First-principles data

Formula & Space group & System & Functional & Remark & Total magnetic moment per cell [Bohr magnetons] & max. atomic spin moment m$_{s}$ [Bohr magnetons] \\
\hline
Al$_{5}$PAs$_{4}$ & I$\bar{4}$ & neutral Al vacancy (next to 4 As), 30-atom supercell & PBE & doubtful: the moment doesn't fit the electron count, so bands are partly filled on this k-mesh & 1.31 & 0.105 \\